Relaxed structures from a DFT study of Al on Ge's site at the 90° Shockley partial in Ge (Fd-3m)

They can include metastable forms and reference structures, such as a clean host or a free molecule. Learned potentials proposed many of the starting structures, and made any amorphous part.

The defect in the dipole's cell (AlGe575, charge -1), relaxed in r2SCAN:
576
Lattice="19.6666 -19.7399 -0.006 21.9507 19.7399 -0.0039 0 0 16.0607" pbc="T T T"
Ge 17.185 -13.558 0.048
Ge 24.105 -13.558 0.039
Ge 19.496 -12.736 0.037
Ge 26.371 -12.688 0.028
Ge 12.454 -10.283 0.035
Ge 19.463 -10.274 -0.007
Ge 14.793 -9.448 -0.002
Ge 10.129 -6.04 0.049
Ge 32.073 6.049 0.048
Ge 34.407 6.952 0.048
Ge 27.413 9.456 -0.004
Ge 29.753 10.29 0.031
Ge 15.831 12.704 0.025
Ge 22.707 12.747 0.036
Ge 18.098 13.575 0.038
Ge 25.02 13.568 0.047
Ge 21.936 -16.856 0.1
Ge 17.289 -16.019 0.094
Ge 7.797 -6.945 0.055
Ge 10.118 -3.517 0.071
Ge 33.164 -3 0.088
Ge 5.272 -2.868 0.114
Ge 36.934 2.877 0.107
Ge 9.04 3.029 0.115
Ge 32.086 3.529 0.065
Ge 4.539 3.728 0.101
Ge 17.991 16.03 0.088
Ge 24.916 16.03 0.092
Ge 20.265 16.867 0.101
Ge 39.634 -0.411 0.2
Ge 2.584 0.423 0.202
Ge 4.939 -0.408 0.268
Ge 37.284 0.419 0.261
Ge 32.728 -0.618 0.543
Ge 9.487 0.651 0.548
Ge 30.346 -0.648 1.491
Ge 11.862 0.669 1.49
Ge 16.447 -0.414 1.762
Ge 23.392 -0.405 1.83
Ge 18.808 0.413 1.825
Ge 25.748 0.422 1.77
Ge 29.776 -10.222 1.934
Ge 32.086 -7.084 1.926
Ge 25.23 -6.986 1.939
Ge 20.663 -6.162 1.941
Ge 27.53 -6.18 1.915
Ge 20.774 -3.7 1.9
Ge 27.59 -3.741 1.875
Ge 13.728 -3.628 1.897
Ge 29.903 -3.031 1.858
Ge 16.131 -2.863 1.891
Ge 23.105 -2.858 1.889
Ge 19.101 2.866 1.886
Ge 26.075 2.871 1.892
Ge 12.307 3.05 1.862
Ge 28.479 3.637 1.896
Ge 21.435 3.708 1.898
Ge 14.621 3.756 1.875
Ge 14.679 6.196 1.917
Ge 21.544 6.171 1.94
Ge 16.98 6.999 1.939
Ge 10.121 7.104 1.935
Ge 12.433 10.241 1.938
Ge 15.994 -12.745 2.05
Ge 22.956 -12.73 2.04
Ge 15.97 -10.272 2.01
Ge 22.918 -10.274 1.993
Ge 18.299 -9.454 1.995
Ge 11.287 -9.421 2.043
Ge 25.208 -9.431 1.98
Ge 18.333 -6.988 1.952
Ge 11.302 -6.911 2.045
Ge 34.357 -6.238 2.033
Ge 13.661 -6.113 1.958
Ge 28.544 6.122 1.958
Ge 7.851 6.258 2.046
Ge 30.903 6.924 2.042
Ge 23.875 6.997 1.95
Ge 16.998 9.445 1.98
Ge 30.917 9.433 2.042
Ge 23.906 9.463 1.994
Ge 19.289 10.289 1.992
Ge 26.236 10.28 2.008
Ge 19.248 12.745 2.038
Ge 26.21 12.754 2.048
Ge 18.482 -16.848 2.109
Ge 20.772 -16.018 2.1
Ge 13.669 -13.588 2.066
Ge 20.664 -13.561 2.051
Ge 6.585 -6.144 2.067
Ge 34.29 -3.805 2.086
Ge 6.505 -3.669 2.108
Ge 36.515 -2.881 2.106
Ge 8.824 -2.767 2.119
Ge 33.38 2.774 2.112
Ge 5.688 2.896 2.119
Ge 35.7 3.677 2.099
Ge 7.91 3.826 2.111
Ge 21.542 13.573 2.05
Ge 21.433 16.03 2.099
Ge 23.725 16.858 2.109
Ge 1.476 -0.417 2.206
Ge 40.747 0.429 2.198
Ge 36.16 -0.427 2.29
Ge 6.051 0.445 2.299
Ge 8.43 -0.324 2.485
Ge 33.774 0.332 2.487
Ge 12.928 -0.31 3.573
Ge 29.282 0.318 3.578
Ge 26.881 -0.413 3.747
Ge 15.326 0.426 3.744
Ge 19.924 -0.418 3.841
Ge 22.276 0.428 3.843
Ge 28.63 -9.44 3.944
Ge 28.632 -7.021 3.926
Ge 30.948 -6.318 3.925
Ge 24.116 -6.145 3.941
Ge 30.949 -3.916 3.891
Ge 17.28 -3.698 3.905
Ge 24.22 -3.685 3.899
Ge 19.64 -2.873 3.903
Ge 26.539 -2.86 3.875
Ge 12.557 -2.76 3.896
Ge 29.65 2.77 3.896
Ge 15.671 2.872 3.874
Ge 22.566 2.883 3.903
Ge 17.99 3.696 3.897
Ge 24.927 3.707 3.906
Ge 11.258 3.934 3.895
Ge 18.093 6.155 3.94
Ge 11.263 6.336 3.93
Ge 13.578 7.038 3.929
Ge 13.579 9.457 3.948
Ge 26.373 -12.687 4.043
Ge 12.454 -10.282 4.049
Ge 19.463 -10.274 4.008
Ge 26.341 -10.253 3.992
Ge 14.793 -9.448 4.013
Ge 21.774 -9.445 3.995
Ge 14.823 -6.963 3.971
Ge 21.806 -6.984 3.954
Ge 17.177 -6.164 3.954
Ge 25.029 6.174 3.954
Ge 20.403 6.996 3.952
Ge 27.383 6.973 3.97
Ge 20.433 9.457 3.994
Ge 27.412 9.458 4.012
Ge 15.869 10.269 3.992
Ge 22.744 10.284 4.007
Ge 29.751 10.295 4.046
Ge 15.833 12.704 4.041
Ge 21.939 -16.855 4.116
Ge 17.289 -16.02 4.107
Ge 17.185 -13.559 4.063
Ge 24.106 -13.557 4.054
Ge 19.496 -12.736 4.052
Ge 7.796 -6.942 4.07
Ge 10.129 -6.039 4.065
Ge 10.118 -3.516 4.087
Ge 33.17 -3.016 4.117
Ge 5.274 -2.868 4.13
Ge 36.933 2.877 4.121
Ge 9.04 3.03 4.13
Ge 32.091 3.527 4.081
Ge 4.541 3.73 4.116
Ge 32.075 6.05 4.061
Ge 34.408 6.954 4.064
Ge 22.709 12.747 4.051
Ge 18.101 13.573 4.053
Ge 25.021 13.568 4.062
Ge 17.997 16.026 4.109
Ge 24.917 16.029 4.108
Ge 20.268 16.867 4.116
Ge 39.627 -0.411 4.209
Ge 2.592 0.424 4.217
Ge 4.944 -0.407 4.284
Ge 37.27 0.416 4.276
Ge 32.726 -0.639 4.56
Ge 9.486 0.651 4.564
Ge 30.35 -0.653 5.513
Ge 11.862 0.668 5.506
Ge 16.445 -0.413 5.778
Ge 23.402 -0.403 5.841
Ge 18.804 0.414 5.841
Ge 25.765 0.423 5.782
Ge 29.777 -10.222 5.95
Ge 32.088 -7.086 5.945
Ge 27.532 -6.18 5.93
Ge 20.776 -3.698 5.914
Ge 27.591 -3.74 5.891
Ge 13.727 -3.627 5.913
Ge 29.905 -3.036 5.878
Ge 16.13 -2.862 5.906
Ge 23.109 -2.856 5.903
Ge 19.1 2.867 5.903
Ge 26.079 2.873 5.906
Ge 12.307 3.049 5.877
Ge 28.483 3.636 5.914
Ge 21.433 3.71 5.914
Ge 14.621 3.756 5.89
Ge 14.679 6.195 5.932
Ge 15.971 -10.271 6.025
Ge 22.919 -10.274 6.008
Ge 18.3 -9.453 6.01
Ge 25.209 -9.43 5.995
Ge 18.335 -6.987 5.967
Ge 25.231 -6.985 5.954
Ge 20.665 -6.161 5.956
Ge 13.661 -6.113 5.973
Ge 28.546 6.123 5.973
Ge 21.543 6.173 5.956
Ge 16.981 6.997 5.952
Ge 23.874 6.998 5.967
Ge 10.121 7.103 5.95
Ge 17 9.441 5.993
Ge 23.906 9.464 6.01
Ge 12.433 10.24 5.954
Ge 19.29 10.288 6.007
Ge 26.236 10.281 6.025
Ge 18.482 -16.847 6.123
Ge 20.772 -16.017 6.114
Ge 13.67 -13.587 6.081
Ge 20.664 -13.56 6.066
Ge 15.995 -12.744 6.065
Ge 22.956 -12.73 6.055
Ge 11.287 -9.42 6.058
Ge 11.302 -6.91 6.06
Ge 34.36 -6.242 6.051
Ge 6.585 -6.144 6.084
Ge 34.296 -3.81 6.116
Ge 6.504 -3.669 6.124
Ge 36.519 -2.882 6.125
Ge 8.824 -2.767 6.134
Ge 33.382 2.775 6.128
Ge 5.689 2.897 6.135
Ge 35.702 3.677 6.115
Ge 7.91 3.826 6.127
Ge 7.851 6.258 6.062
Ge 30.904 6.926 6.054
Ge 30.917 9.435 6.054
Ge 19.25 12.744 6.055
Ge 26.21 12.754 6.065
Ge 21.543 13.572 6.065
Ge 21.434 16.029 6.115
Ge 23.726 16.858 6.123
Ge 1.476 -0.416 6.215
Ge 40.747 0.429 6.206
Ge 36.16 -0.428 6.31
Ge 6.051 0.445 6.316
Ge 8.431 -0.324 6.501
Ge 33.773 0.329 6.497
Ge 12.927 -0.31 7.589
Ge 29.296 0.317 7.608
Ge 26.89 -0.413 7.764
Ge 15.326 0.426 7.761
Ge 28.634 -7.02 7.943
Ge 30.949 -6.316 7.942
Ge 30.955 -3.913 7.912
Ge 17.282 -3.697 7.92
Ge 24.223 -3.684 7.914
Ge 19.642 -2.872 7.917
Ge 26.542 -2.86 7.892
Ge 12.557 -2.76 7.912
Ge 19.927 -0.418 7.853
Ge 22.28 0.428 7.854
Ge 29.658 2.772 7.913
Ge 15.67 2.872 7.89
Ge 22.568 2.883 7.917
Ge 17.989 3.698 7.914
Ge 24.93 3.706 7.921
Ge 11.258 3.933 7.91
Ge 11.262 6.335 7.946
Ge 13.577 7.037 7.944
Ge 19.464 -10.272 8.023
Ge 26.34 -10.253 8.007
Ge 14.794 -9.446 8.028
Ge 21.775 -9.444 8.01
Ge 28.63 -9.44 7.959
Ge 14.824 -6.962 7.985
Ge 21.807 -6.983 7.968
Ge 17.178 -6.163 7.969
Ge 24.117 -6.144 7.957
Ge 18.092 6.157 7.957
Ge 25.031 6.173 7.969
Ge 20.402 6.997 7.968
Ge 27.386 6.97 7.987
Ge 13.578 9.456 7.964
Ge 20.431 9.458 8.011
Ge 27.413 9.456 8.028
Ge 15.871 10.261 8.004
Ge 22.743 10.285 8.023
Ge 21.936 -16.855 8.131
Ge 17.29 -16.018 8.121
Ge 17.187 -13.556 8.079
Ge 24.105 -13.557 8.069
Ge 19.498 -12.734 8.067
Ge 26.372 -12.687 8.058
Ge 12.455 -10.28 8.064
Ge 7.797 -6.944 8.086
Ge 10.129 -6.04 8.08
Ge 10.117 -3.517 8.102
Ge 33.177 -3.014 8.142
Ge 5.272 -2.868 8.145
Ge 36.936 2.879 8.137
Ge 9.04 3.029 8.146
Ge 32.096 3.541 8.094
Ge 4.539 3.729 8.131
Ge 32.077 6.057 8.071
Ge 34.411 6.957 8.08
Ge 29.752 10.292 8.062
Ge 15.837 12.691 8.054
Ge 22.707 12.747 8.068
Ge 18.101 13.572 8.068
Ge 25.02 13.568 8.078
Ge 17.995 16.026 8.131
Ge 24.916 16.03 8.124
Ge 20.267 16.866 8.131
Ge 39.634 -0.41 8.216
Ge 2.584 0.423 8.232
Ge 4.939 -0.408 8.299
Ge 37.286 0.419 8.289
Ge 32.753 -0.63 8.587
Ge 9.486 0.651 8.58
Ge 30.37 -0.656 9.543
Ge 11.862 0.668 9.522
Ge 16.447 -0.413 9.793
Ge 25.765 0.42 9.796
Ge 27.53 -6.181 9.946
Ge 20.777 -3.698 9.928
Ge 27.594 -3.741 9.907
Ge 13.729 -3.627 9.928
Ge 29.908 -3.039 9.901
Ge 16.132 -2.862 9.921
Ge 23.11 -2.856 9.918
Ge 23.402 -0.404 9.854
Ge 18.808 0.414 9.855
Ge 19.101 2.867 9.917
Ge 26.082 2.87 9.921
Ge 12.307 3.05 9.893
Ge 28.488 3.629 9.934
Ge 21.434 3.709 9.929
Ge 14.62 3.756 9.906
Ge 14.678 6.196 9.948
Ge 15.974 -10.267 10.04
Ge 22.918 -10.275 10.023
Ge 29.774 -10.225 9.965
Ge 18.302 -9.45 10.025
Ge 25.208 -9.432 10.01
Ge 32.084 -7.086 9.964
Ge 18.336 -6.985 9.982
Ge 25.231 -6.986 9.969
Ge 20.666 -6.16 9.971
Ge 13.662 -6.113 9.989
Ge 28.549 6.116 9.989
Ge 21.543 6.172 9.971
Ge 16.979 7 9.97
Ge 23.875 6.997 9.982
Ge 10.12 7.101 9.965
Ge 16.998 9.445 10.012
Ge 23.906 9.463 10.025
Ge 12.43 10.24 9.969
Ge 19.288 10.29 10.024
Ge 26.236 10.28 10.039
Ge 18.479 -16.847 10.138
Ge 20.769 -16.018 10.129
Ge 13.677 -13.578 10.097
Ge 20.663 -13.561 10.081
Ge 15.999 -12.738 10.08
Ge 22.955 -12.731 10.07
Ge 11.288 -9.421 10.073
Ge 11.302 -6.911 10.075
Ge 34.363 -6.259 10.058
Ge 6.585 -6.145 10.099
Ge 34.291 -3.839 10.135
Ge 6.504 -3.669 10.139
Ge 36.504 -2.877 10.136
Ge 8.823 -2.767 10.15
Ge 33.399 2.777 10.118
Ge 5.687 2.895 10.15
Ge 35.704 3.691 10.127
Ge 7.909 3.825 10.141
Ge 7.849 6.256 10.077
Ge 30.908 6.92 10.072
Ge 30.919 9.43 10.071
Ge 19.246 12.746 10.073
Ge 26.21 12.754 10.079
Ge 21.541 13.574 10.081
Ge 21.432 16.031 10.131
Ge 23.724 16.858 10.14
Ge 1.469 -0.417 10.233
Ge 40.738 0.428 10.224
Ge 36.153 -0.417 10.302
Ge 6.049 0.444 10.331
Ge 8.429 -0.324 10.516
Ge 33.792 0.352 10.527
Ge 12.928 -0.31 11.604
Ge 29.301 0.293 11.653
Ge 26.892 -0.419 11.773
Ge 15.327 0.426 11.775
Ge 30.957 -3.918 11.935
Ge 17.283 -3.696 11.935
Ge 24.222 -3.687 11.928
Ge 19.643 -2.872 11.932
Ge 26.54 -2.864 11.908
Ge 12.558 -2.76 11.927
Ge 19.928 -0.418 11.869
Ge 22.282 0.427 11.869
Ge 29.667 2.754 11.928
Ge 15.67 2.872 11.905
Ge 22.569 2.882 11.932
Ge 17.989 3.698 11.929
Ge 24.931 3.704 11.935
Ge 11.257 3.934 11.926
Ge 19.463 -10.274 12.038
Ge 26.336 -10.258 12.023
Ge 14.795 -9.446 12.043
Ge 21.774 -9.446 12.026
Ge 28.625 -9.446 11.974
Ge 14.825 -6.962 12.001
Ge 21.806 -6.985 11.983
Ge 28.626 -7.029 11.958
Ge 30.935 -6.316 11.958
Ge 17.179 -6.163 11.984
Ge 24.116 -6.146 11.972
Ge 18.092 6.157 11.972
Ge 25.032 6.172 11.983
Ge 11.262 6.336 11.961
Ge 13.577 7.039 11.96
Ge 20.403 6.997 11.983
Ge 27.386 6.97 11.999
Ge 13.577 9.458 11.979
Ge 20.431 9.458 12.026
Ge 27.414 9.455 12.042
Ge 15.868 10.269 12.025
Ge 22.743 10.285 12.038
Ge 21.935 -16.856 12.146
Ge 17.285 -16.02 12.137
Ge 17.185 -13.558 12.094
Ge 24.103 -13.56 12.085
Ge 19.496 -12.736 12.083
Ge 26.369 -12.691 12.073
Ge 12.456 -10.281 12.08
Ge 7.797 -6.945 12.101
Ge 10.13 -6.04 12.095
Ge 10.118 -3.517 12.117
Ge 33.163 -2.983 12.11
Ge 36.929 2.876 12.149
Ge 32.113 3.517 12.106
Ge 4.537 3.727 12.146
Ge 32.081 6.04 12.089
Ge 34.409 6.955 12.094
Ge 29.753 10.29 12.077
Ge 15.831 12.703 12.077
Ge 22.707 12.748 12.082
Ge 18.095 13.58 12.085
Ge 25.02 13.568 12.093
Ge 17.989 16.036 12.142
Ge 24.915 16.03 12.139
Ge 20.264 16.869 12.146
Ge 5.272 -2.869 12.16
Ge 39.619 -0.409 12.238
Ge 2.583 0.422 12.247
Ge 9.039 3.029 12.161
Ge 4.938 -0.408 12.314
Ge 37.261 0.413 12.302
Al 32.718 -0.611 12.588
Ge 9.486 0.651 12.594
Ge 11.862 0.668 13.537
Ge 30.381 -0.637 13.618
Ge 16.447 -0.413 13.808
Ge 25.767 0.417 13.807
Ge 27.589 -3.752 13.923
Ge 20.777 -3.698 13.944
Ge 13.729 -3.628 13.943
Ge 29.884 -3.015 13.905
Ge 16.132 -2.862 13.936
Ge 23.11 -2.857 13.933
Ge 23.404 -0.405 13.868
Ge 18.808 0.414 13.87
Ge 19.101 2.867 13.932
Ge 26.082 2.868 13.934
Ge 12.307 3.05 13.908
Ge 28.488 3.632 13.937
Ge 21.435 3.709 13.943
Ge 14.62 3.756 13.921
Ge 22.915 -10.278 14.039
Ge 29.775 -10.223 13.98
Ge 18.301 -9.451 14.041
Ge 25.204 -9.436 14.026
Ge 32.085 -7.083 13.973
Ge 18.335 -6.986 13.997
Ge 25.225 -6.993 13.985
Ge 20.665 -6.161 13.986
Ge 27.522 -6.187 13.961
Ge 13.662 -6.113 14.004
Ge 28.548 6.118 14.001
Ge 14.678 6.196 13.962
Ge 21.544 6.171 13.986
Ge 16.98 6.999 13.985
Ge 23.875 6.997 13.996
Ge 10.12 7.103 13.981
Ge 16.998 9.445 14.027
Ge 23.906 9.463 14.04
Ge 12.431 10.242 13.985
Ge 19.288 10.29 14.038
Ge 20.768 -16.019 14.145
Ge 13.674 -13.584 14.111
Ge 20.661 -13.563 14.097
Ge 15.996 -12.741 14.095
Ge 22.953 -12.733 14.086
Ge 15.973 -10.269 14.056
Ge 11.288 -9.422 14.088
Ge 11.302 -6.912 14.09
Ge 34.354 -6.23 14.083
Ge 6.585 -6.145 14.114
Ge 34.275 -3.799 14.111
Ge 35.703 3.683 14.146
Ge 7.85 6.257 14.092
Ge 30.908 6.918 14.083
Ge 30.919 9.428 14.085
Ge 26.236 10.28 14.054
Ge 19.246 12.747 14.084
Ge 26.21 12.754 14.094
Ge 21.541 13.574 14.096
Ge 21.431 16.031 14.144
Ge 18.478 -16.849 14.154
Ge 6.504 -3.67 14.154
Ge 36.501 -2.868 14.153
Ge 8.823 -2.768 14.164
Ge 1.469 -0.417 14.248
Ge 40.738 0.427 14.239
Ge 33.394 2.775 14.175
Ge 5.687 2.896 14.164
Ge 7.909 3.825 14.157
Ge 23.723 16.858 14.154
Ge 36.149 -0.41 14.349
Ge 6.049 0.444 14.345
Ge 8.429 -0.325 14.531
Ge 33.768 0.343 14.534
Ge 12.928 -0.31 15.619
Ge 29.245 0.31 15.629
Ge 26.863 -0.417 15.806
Ge 15.327 0.426 15.79
Ge 30.943 -3.91 15.929
Ge 24.218 -3.688 15.947
Ge 19.642 -2.873 15.947
Ge 26.534 -2.866 15.92
Ge 12.558 -2.76 15.942
Ge 19.928 -0.419 15.884
Ge 22.282 0.426 15.884
Ge 29.644 2.761 15.942
Ge 15.671 2.872 15.92
Ge 22.569 2.881 15.947
Ge 17.99 3.697 15.944
Ge 24.93 3.704 15.948
Ge 11.258 3.934 15.941
Ge 26.339 -10.254 16.037
Ge 21.773 -9.446 16.041
Ge 28.629 -9.44 15.99
Ge 14.824 -6.963 16.016
Ge 21.804 -6.986 16
Ge 28.632 -7.021 15.971
Ge 30.946 -6.312 15.969
Ge 17.178 -6.164 15.999
Ge 24.114 -6.147 15.987
Ge 17.282 -3.697 15.95
Ge 18.092 6.156 15.987
Ge 25.031 6.172 15.998
Ge 11.262 6.336 15.976
Ge 13.577 7.039 15.975
Ge 20.403 6.997 15.998
Ge 27.386 6.971 16.013
Ge 13.578 9.458 15.993
Ge 20.432 9.458 16.04
Ge 15.868 10.27 16.039
Ge 22.744 10.285 16.053
